First-principles data

At the r²SCAN+SOC level, a HgInPSe(11-20) slab (R3m) (6.3 Å slab) (remark: doubtful: it includes the strain energy of another functional's geometry) shows a surface energy σ of 0.47 J/m². At the DFT-r2SCAN level, an yttrium fluoroselenide(10-10) slab (P63/mmc) (3.5 Å slab) shows a surface energy σ of 0.65 J/m². At the DFT-r2SCAN level, a Cu3Au-type Pt3Sn(311) slab (4.8 Å slab) shows a surface energy σ of 1.49 J/m². At the DFT-PBEsol level, a TaW2Mo8(001) slab (C2/m) (5.9 Å slab) shows a surface energy σ of 3.69 J/m².